We ran HISS on H interstitial near SiO2 on both polar faces of GaN (1.8 Å into amorphous SiO2 from interface 1, Ga face (0001) of GaN against SiO2, bonded to 1 O at charge +1 and to 1 Si at charge -1) (remark: one site in one model; includes a wider rearrangement of the stack; its depth differs with its charge; the same calculation in HSE06 missed its lab check) and found that its (+1/-1) charge transition level above the VBM of GaN is 3.00 eV.
When an N vacancy near the interface of Si3N4 on polar GaN surfaces (d = 1.4 Å into GaN, interface 1: Ga-polar GaN(0001)/Si3N4) is calculated with TASK (remark: one site in one model; the same calculation in HSE06 missed its lab check), the (+1/0) charge transition level above the VBM of GaN is 2.60 eV.
We ran TASK on an N vacancy with added H and F near the interface of Al2O3 on GaN(0001) (d = 1.5 Å into GaN, interface 1: Ga-polar GaN(0001)/Al2O3) (remark: one site in one model; a metastable level in HSE06; the same calculation in HSE06 missed its lab check) and found that its (0/-1) charge transition level above the VBM of GaN is 1.57 eV.